DFT results

compound & system & theory & remark & result \\
\hline
W at the [-111] Σ13 (431) symmetric tilt grain boundary in bcc Mo & lowest-energy site, one solute atom per 1.01 nm² & r²SCAN & - & distance from the W solute to the nearest Mo atom 2.67 Å; Bader charge of the W solute -0.17 e; volume of the Voronoi polyhedron around the W solute 15.9 Å3 \\
W at the coincidence interface of Mo(110) with N-terminated WC-type TaN(0001) & most stable site, one solute atom per 1.05 nm², matched at 15:14 surface cells, rotated by 0.4°, TaN strained by 1.4% and -0.7% & r²SCAN & an idealized interface, with no sites tried inside the TaN & distance from the W solute to the nearest Mo atom 2.68 Å; Bader charge of the W solute -0.18 e; Hirshfeld-partitioned magnetic moment of solute W 0.00 Bohr magnetons; volume of the Voronoi polyhedron around the W solute 15.8 Å3 \\